Task: estimate the TASK result for the F_N defect near the interface of Si3N4 with the polar faces of GaN (1.2 Å deep in GaN, interface 1, Ga-face (0001) GaN/Si3N4) (remark: one site in one model; a metastable level in HSE06; the same calculation in HSE06 missed its lab check).
Answer: defect transition level (+2/+1) above E_V of GaN 2.72 eV and defect transition level (+1/0) above E_V of GaN 1.96 eV

Task: estimate the DFT-r2SCAN result for near-interfacial oxygen vacancy in the HfO2/GaN(0001) system (a-HfO2/GaN(0001) Ga-face, interface 1, 0.8 Å into the a-HfO2) (remark: one site in one model; includes a wider rearrangement of the stack; a lower structure may be missing; the same calculation in HSE06 missed its lab check).
Answer: defect transition level (+2/0) above E_V of GaN 1.43 eV

Task: estimate the DFT-r2SCAN result for Ga vacancy near the pseudomorphic Al0.25Ga0.75N/GaN(0001) interface (3.6 Å deep in GaN from interface 1, the Ga-polar (0001) face of GaN in contact with Al0.25Ga0.75N, 4-fold N coordinated) (remark: one site in one model; a metastable level in HSE06; a broken-symmetry spin state; the same calculation in HSE06 missed its lab check).
Answer: defect transition level (+1/0) above E_V of GaN 0.06 eV

Task: estimate the HISS result for a missing oxygen atom with 2 added hydrogen atoms near the GaN(0001)/Al2O3 interface (a-Al2O3/GaN(0001) Ga-face, interface 1, 4.8 Å into the a-Al2O3) (remark: one site in one model; the same calculation in HSE06 missed its lab check).
Answer: defect transition level (+2/0) above E_V of GaN 3.20 eV